Calculated properties

Task: estimate the HSE06 result for H1 K1 P1 (space group P1, no. 1).
Answer: theoretical direct band gap 2.867 eV

Task: estimate the PBEsol result for Co2 Ga1 Ni2 Sb1 (space group P-6m2, no. 187) (on the lattice of Co2Au2GaSb).
Answer: average DOS within approximately ±0.2 eV of the Fermi level 1.107 states/eV per atom, spin polarisation near the Fermi level -29.69 % and highest spin magnetic moment among all atomic sites 0.965 μB

Q: What does vdW-DF2 give for Cr1 Ir3 Rh2 (space group Amm2, no. 38)?
A: The average DOS within approximately ±0.2 eV of the Fermi level is 1.055 states/eV per atom.

Q: What does evGW@r2SCAN give for Cl5 P1 (space group P21/c, no. 14)?
A: The theoretical VBM–CBM gap is 6.27 eV.

Task: estimate the Tersoff (force field) result for wurtzite ZnO (space group P63mc) (+2.4% biaxial strain in the (10-10) plane, other dimensions held).
Answer: strain energy 13.23 meV per atom and average in-plane stress (σ_xx + σ_yy)/2 (tensile > 0) 7.161 GPa

Task: estimate the PBE0 result for alpha-Li2O.
Answer: theoretical direct band gap 7.883 eV

Task: estimate the PBEsol result for Mg2Ag3PdAl4 (space group P1) (+2.4% uniaxial strain along [100], other dimensions held).
Answer: average DOS within approximately ±0.2 eV of the Fermi level 0.297 states/eV per atom, strain energy 4.085 meV per atom and uniaxial stress (tension positive) 2.948 GPa

Task: estimate the HSE06 result for Ag1 Cl6 Cs2 Sc1 (space group Fm-3m, no. 225).
Answer: average volume per atom 29.4 Å3/atom

Q: What does RPA@r2SCAN give for NbVCo6 (space group P-6m2) (remark: doubtful: it includes the strain energy of another functional's geometry)?
A: The formation enthalpy is -0.07 eV per atom.

Q: What does HSE06 give for Ag2 Cd1 Se1 Si1 Te3 (space group Cm, no. 8) (Cm order with 50% unlike pairs)?
A: The lattice parameter a is 8.696 angstrom, the unit-cell parameter b is 8.810 angstrom, the lattice constant c is 7.604 angstrom, the crystallographic density D_x is 5.633 g/cm3 and the mean nearest-neighbor separation is 2.533 angstrom.

Q: What does HSE03 give for Cs2 Hg2 Te3 (space group C2/m, no. 12) (+1.5% shear strain between [100] and [010])?
A: The theoretical direct band gap is 0.803 eV.

Q: What does HSE06@PBE give for In2 O3 (space group Pbcn, no. 60) (+3.6% shear strain between [001] and [010])?
A: The theoretical direct band gap is 2.388 eV.
In experiments on unstrained In2 O3 (cubic, Ia-3), the band gap is 2.8 eV.

Q: What does r2SCAN give for Ag12 Au1 In3 (space group Im-3m, no. 229)?
A: The theoretical VBM–CBM gap is 0.00 eV.

Task: estimate the SevenNet-l3i5 (machine-learned potential) result for Cd1 O6 Si1 Zn3 (space group R3m, no. 160).
Answer: lowest optical phonon frequency at Γ (imaginary shown as negative) -186.3 cm⁻¹

Q: What does r2SCAN give for BaCdCu2P2 (space group P-3m1) (on the lattice of BaMgCu2P2)?
A: The mean nearest-neighbor separation is 2.570 angstrom and the mean Cd-site bond distance (CN = 12) is 2.843 angstrom.

Q: What does LDA give for Al1 Ga1 N2 (space group C2/m, no. 12) (remark: doubtful: it includes the strain energy of another functional's geometry)?
A: The formation enthalpy is -0.98 eV per atom.